First-principles data

formula & symmetry & system & theory & remark & result \\
\hline
Ge4SeS3 & P-1 & F on S's site, an ordered alloy, on the 2i site with 3 Ge neighbours at a mean 2.44 Å & r2SCAN+rVV10 with HSE06 band edges & this method missed its lab check & (+/−) CTL above the VBM 0.91 eV; (+/−) CTL below the CBM 0.71 eV \\
alpha-Al₂O₃ & R-3c, #167 & interstitial Fe atom, total magnetic moment 2 μB for q = +2 and 3 μB for q = +1, metastable configuration at q = +2 & DD-r2SCAN & a lower electronic state was found & (2+/+) CTL above the VBM 5.14 eV; (2+/+) CTL below the CBM 5.01 eV \\
Si₂CN₄ & Aea2, #41 & Ta substituting for Si & G0W0 from r2SCAN + r2SCAN relaxation energies & spin-orbit coupling matters here, and is left out; less sure for a partly filled d or f shell; the carriers may be the host's own; a charge may not be stable; the host's gap may be too narrow; not converged with the cell's size; not checked against measurements & (−/2−) CTL above the VBM 5.43 eV \\
interstitial Sn in amorphous HfO₂ & - & averaged over the lowest-energy site in each cell & r2SCAN & not checked against measurements; a learned potential made the glass; an electronic state is unsure & (2+/+) CTL above the VBM 3.10 eV; (+/0) CTL above the VBM 3.12 eV \\
luzonite Ga3AlAs4 & P-43m & Au on Ga's site, an ordered alloy & DD-RSH-CAM & spin-orbit coupling matters here, and is left out; less sure for a partly filled d or f shell & (−/2−) CTL above the VBM 0.83 eV; (−/2−) CTL below the CBM 1.06 eV \\
Al₃InP₄ & P-43m, #215 & interstitial N atom, chemically ordered alloy & DD-RSH-CAM & a lower state may be missing; this method missed its lab check & (+/0) CTL above the VBM 0.88 eV; (+/0) CTL below the CBM 1.67 eV; (0/−) CTL above the VBM 1.45 eV; (0/−) CTL below the CBM 1.10 eV \\
Zn₇MgSe₈ & F-43m, #216 & Nb substituting for Zn, alloy with ordered site occupancy, 4b crystallographic site with 4 adjacent selenium atoms, 2.47 Å away on average & DD-RSH-CAM & less sure for a partly filled d or f shell & (2+/+) CTL above the VBM 0.65 eV; (2+/+) CTL below the CBM 2.55 eV; (+/0) CTL above the VBM 2.53 eV; (+/0) CTL below the CBM 0.67 eV \\
TiZrPb₂O₆ & R3m, #160 & Ag substituting for Ti & HSE06 & less sure for a partly filled d or f shell; a charge may not be stable; the host's gap is unsure & (0/−) CTL above the VBM 0.42 eV; (0/−) CTL below the CBM 3.50 eV; (−/2−) CTL above the VBM 1.08 eV; (−/2−) CTL below the CBM 2.84 eV; (2−/3−) CTL above the VBM 1.28 eV; (2−/3−) CTL below the CBM 2.63 eV \\
zinc-blende GaAs & - & Sb substituting for Ga, overall spin moment 0 μB when the defect charge is +2, 1 μB when it is +1 & r2SCAN & this method missed its lab check & (2+/+) CTL above the VBM 0.49 eV; (2+/+) CTL below the CBM 0.47 eV \\
wurtzite GaN & - & Ge substituting for Ga paired with a N vacancy, total magnetic moment 0 μB for q = +2 and 1 μB for q = +1, metastable configuration at q = +1 & r2SCAN & the pair isn't bound at some charges; this method missed its lab check & (2+/+) CTL above the VBM 1.59 eV; (2+/+) CTL below the CBM 0.77 eV \\
wurtzite ZnO & - & Cu substituting for Zn paired with S substituting for O, global-minimum configuration found for each charge state & DD-r2SCAN & not checked against measurements & (+/0) CTL above the VBM 0.90 eV; pressure coefficient of ε(+1/0) − EV -6 meV/GPa; ∂(E_CBM − ε(+1/0))/∂P 21 meV/GPa \\
tellurobismuthite (Bi₂Te₃) & - & interstitial Au atom & HSE06 & a lower state may be missing; spin-orbit coupling matters here, and is left out; less sure for a partly filled d or f shell; a charge may not be stable; this method missed its lab check & (3+/+) CTL above the VBM 0.01 eV; (3+/+) CTL below the CBM 0.86 eV \\
AlGaSb₂ & P-4m2, #115 & Cl substituting for Sb, chemically ordered alloy & HSE06 & spin-orbit coupling matters here, and is left out & (2+/0) CTL above the VBM 0.67 eV; (2+/0) CTL below the CBM 0.42 eV \\
AlInP₂ & P-4m2, #115 & Br substituting for P & HSE06 & - & (2+/0) CTL above the VBM 1.55 eV; (2+/0) CTL below the CBM 0.72 eV \\
S on Sb's site in free-standing monolayer antimonene (buckled honeycomb) & - & - & rev-vdW-DF2 & such values missed their lab check & (+/0) CTL above the VBM 0.32 eV; (+/0) CTL below the CBM 0.90 eV; absolute (+1/0) transition level (vacuum level = 0) -4.63 eV; (0/−) CTL above the VBM 1.07 eV; (0/−) CTL below the CBM 0.15 eV; absolute (0/-1) transition level (vacuum level = 0) -3.88 eV \\
bixbyite In2O3 & Ia-3 & Ti on In's site next to a vacancy of In, on the In site with 6 O neighbours at a mean 2.18 Å and the In site with 6 O neighbours at a mean 2.19 Å, net spin 2 μB at charge +2 and 1 μB at charge +1 & DD-r2SCAN & the same atoms are lower as another defect & (2+/+) CTL above the VBM 1.11 eV; (2+/+) CTL below the CBM 2.41 eV \\
tetragonal GeO₂ & - & interstitial Au atom & G0W0 from r2SCAN + r2SCAN relaxation energies & a lower state may be missing; spin-orbit coupling matters here, and is left out; less sure for a partly filled d or f shell; an unsure finite-size correction; the host's gap may be too narrow; not converged with the cell's size; not checked against measurements & (4+/3+) CTL above the VBM 0.15 eV; (3+/2+) CTL above the VBM 1.26 eV \\
hafnium atom replacing platinum in a free-standing 1T-PtSe₂ monolayer & - & - & r2SCAN+rVV10 & such values missed their lab check & (+/0) CTL above the VBM -0.17 eV; (+/0) CTL below the CBM 1.74 eV; absolute (+1/0) transition level (vacuum level = 0) -6.12 eV; (0/−) CTL above the VBM 1.87 eV; (0/−) CTL below the CBM -0.29 eV; absolute (0/-1) transition level (vacuum level = 0) -4.08 eV \\
monoclinic As₂Te₃ & - & vanadium substituting for As, Wyckoff letter i, multiplicity 4, bonded to 6 Te, mean bond length 2.87 Å & DD-RSH-CAM & spin-orbit coupling matters here, and is left out; less sure for a partly filled d or f shell; this method missed its lab check & (0/−) CTL above the VBM 0.15 eV; (0/−) CTL below the CBM 0.46 eV \\
cubic La2O3 & Ia-3 & interstitial Cu & G0W0 from r2SCAN + r2SCAN relaxation energies & a lower state may be missing; less sure for a partly filled d or f shell; r2SCAN misplaces the host's 4f levels; the carriers may be the host's own; the host's gap may be too narrow; not converged with the cell's size; not checked against measurements & (3+/2+) CTL above the VBM 0.67 eV; (2+/+) CTL above the VBM 1.25 eV \\
alpha-quartz SiO2 & P3221 & P on Si's site next to a vacancy of Si, net spin 1 μB at charge 0 and 0 μB at charge -1, in a metastable form at charge -1 & DD-r2SCAN & - & (0/−) CTL above the VBM 6.26 eV; (0/−) CTL below the CBM 4.32 eV \\
interstitial Ru in amorphous Sc₂O₃ & - & averaged over the lowest-energy site in each cell & DD-PBE0 on r2SCAN geometries & not checked against measurements; a learned potential made the glass & (4+/3+) CTL above the VBM 2.09 eV; (3+/2+) CTL above the VBM 2.88 eV; (2+/+) CTL above the VBM 3.37 eV; (+/0) CTL above the VBM 3.91 eV; (0/−) CTL above the VBM 4.61 eV \\
orthorhombic Ta₃N₅ & - & B substituting for N, Wyckoff 4c, CN = 4 (Ta), d_avg = 2.14 Å & HSE06 & a charge may not be stable & (5+/4+) CTL above the VBM 1.36 eV; (5+/4+) CTL below the CBM 0.91 eV \\
2H-WSe₂ & P6₃/mmc, #194 & W vacancy, total magnetic moment 2 μB for q = 0 and 3 μB for q = -1, metastable configuration at q = 0 & r2SCAN & the spin is unsure; this method missed its lab check & (0/−) CTL above the VBM 0.29 eV; (0/−) CTL below the CBM 0.78 eV \\
wurtzite AlN & - & Sr substituting for Al, overall spin moment 1 μB when the defect charge is 0, 0 μB when it is -1 & HSE06 & - & (0/−) CTL above the VBM 1.29 eV; (0/−) CTL below the CBM 4.30 eV \\
Zn₄SeS₃ & P-43m, #215 & F substituting for S, chemically ordered alloy & r2SCAN with HSE06 band edges & the host's gap may be too narrow; this method missed its lab check & (+/−) CTL above the VBM 2.22 eV; (+/−) CTL below the CBM 0.82 eV \\
stibnite Sb₂S₃ & Pnma, #62 & Bi substituting for S, Wyckoff 4c, CN = 3 (Sb), d_avg = 2.75 Å & HSE06 & spin-orbit coupling matters here, and is left out; not checked against measurements & (5+/3+) CTL above the VBM 0.42 eV; (5+/3+) CTL below the CBM 1.42 eV \\
diamond-cubic Ge & Fd-3m, #227 & substitutional Rh dopant, global-minimum configuration found for each charge state & r2SCAN & - & (+/0) CTL above the VBM 0.24 eV; pressure coefficient of ε(+1/0) − EV -2 meV/GPa; ∂(E_CBM − ε(+1/0))/∂P 48 meV/GPa \\
Zn₃MgSe₄ & P-43m, #215 & Gd substituting for Zn, chemically ordered alloy & r2SCAN with HSE06 band edges + a hydrogenic model with r2SCAN's band mass & the host's gap may be too narrow; this method missed its lab check; 4f levels left out & (+/0) CTL above the VBM 2.61 eV; (+/0) CTL below the CBM 0.03 eV \\
AlGa₃P₄ & P-43m, #215 & Fe substituting for Ga, chemically ordered alloy & r2SCAN with HSE06 band edges & less sure for a partly filled d or f shell; a charge may not be stable; this method missed its lab check & (−/2−) CTL above the VBM 2.12 eV; (−/2−) CTL below the CBM 0.17 eV \\
Al4Sb3As & P-43m & Sn on Al's site, an ordered alloy & HSE06 + a hydrogenic model with r2SCAN's band mass & spin-orbit coupling matters here, and is left out; this method missed its lab check & (+/0) CTL above the VBM 1.40 eV; (+/0) CTL below the CBM 0.02 eV \\
ZrHfO₄ & Pc, #7 & Hf vacancy, total magnetic moment 0 μB for q = -2 and 1 μB for q = -3, metastable configuration at q = -3 & DD-r2SCAN & one charge is never the lowest (negative U) & (2−/3−) CTL above the VBM 2.27 eV; (2−/3−) CTL below the CBM 4.06 eV \\